{"formula": "sapphire (aluminum oxide)", "case": "oxygen–oxygen complex (O_i–O_i), charge -1, spin 1/2, about C1 symmetry, nucleus: O with 1 O at 1.40 Å and 3 Al at 1.81 to 2.24 Å, part of the defect, 2.28 Å from the atom with the most spin", "xc": "hybrid DFT (HSE06)", "remark": "this charge is never the stable one", "isotropic ¹⁷O hyperfine coupling a [MHz]": 14.4, "axial ¹⁷O hyperfine coupling b (A∥ = a + 2b) [MHz]": -1.09, "quadrupole coupling eQVzz/h of ¹⁷O [MHz]": -17.7, "field-gradient asymmetry η": 0.23, "net spin on the atom (in its Voronoi cell) [electrons]": 0.002, "net s spin on the atom (in its PAW sphere) [electrons]": -0.001}
{"formula": "nickel monosilicide", "sg": "Pnma, No. 62", "case": "tin diffusion via vacancies, Si-site species + V_Si pair, cell setting with b < a < c", "xc": "optB86b-vdW on r2SCAN geometries", "remark": "not checked against measurements; an upper bound; activation energies built on it missed their lab check", "migration barrier (along [010]) [eV]": 1.49, "upper bound on the migration barrier (in all three dimensions) [eV]": 1.71, "top of the highest hop in which the guest moves (above the lowest guest-vacancy pair) [eV]": 0.57}
{"formula": "elementary step CH3CHO* + O* → CH2CHO* + OH* on Mo(110)", "xc": "harmonic transition-state theory on RPBE//rev-vdW-DF2", "log10 of the forward rate constant in s⁻¹ (200 °C, per site at unit coverages)": -2.7, "log10 of the forward rate constant in s⁻¹ (300 °C, per site at unit coverages)": -0.1, "log10 of the forward rate constant in s⁻¹ (400 °C, per site at unit coverages)": 1.8, "log10 of the backward rate constant in s⁻¹ (300 °C, per site at unit coverages)": 6.9}
{"formula": "ruthenium (0001) surface with adsorbed CHC", "case": "simulation cell of 1.02 nm² in the surface plane", "xc": "r2SCAN+rVV10//rev-vdW-DF2", "mean formation energy per adsorbate (7.9 per nm², against CH4(g) and H2(g)) [eV]": 2.81}
{"formula": "zinc(II) oxide", "case": "beryllium substituting for zinc (Be_Zn), charge q = 0, n_def = 1×10²⁰ cm⁻³", "xc": "HSE06 (partly with r2SCAN force constants) + T-matrix and Boltzmann transport", "remark": "the same calculation in r2SCAN missed its lab check; the longest shear waves are probably too slow", "mean phonon-defect scattering rate (0.5 THz) [ns⁻¹]": 0.033, "mean phonon-defect scattering rate (1 THz) [ns⁻¹]": 0.39}
{"formula": "silicon dangling bond with two O back-bonds and one Si back-bond near the SiO2/Si(001) interface (model no. 2)", "case": "0.9 Å into the amorphous SiO2 from interface 1, total charge +1, reaction: Si-H + H on an anion → bare Si + H2", "xc": "HISS", "remark": "one path at one site in one model; the bonds that change differ from those named; the reactants have a lower arrangement; the same calculation in HSE06 missed its lab check", "forward barrier [eV]": 0.40}
{"formula": "SrAl2Ge2 (strontium aluminum germanide)", "sg": "P-3m1, No. 164", "case": "r2SCAN-optimized geometry", "xc": "DFT (r2SCAN)", "remark": "its Fermi surface is small, so slight doping could change this greatly; it has a gap, or nearly one, in some functional, so may be no metal", "product ρλ of resistivity and mean free path (constant mean free path, along a) [×10⁻¹⁶ Ω m²]": 211, "product ρλ of resistivity and mean free path (constant mean free path, along c) [×10⁻¹⁶ Ω m²]": 604, "product ρλ of resistivity and mean free path (constant mean free path, from the conductivity's mean over directions) [×10⁻¹⁶ Ω m²]": 269}
{"formula": "F-43m SiGe with [B_Si] = 1.5×10²¹ cm⁻³ (6.25% of Si sites)", "case": "ordered alloy supercell, periodic charge-neutral doping, pristine r2SCAN lattice constants, SOC not included", "xc": "HSE06 on r2SCAN geometries", "remark": "not checked against measurements", "Fermi level below the valence band edge (undoped host with as many holes in rigid bands) [eV]": 0.446, "density of states at the Fermi level (undoped host with as many holes in rigid bands) [per eV per cm³]": 5.4e+21}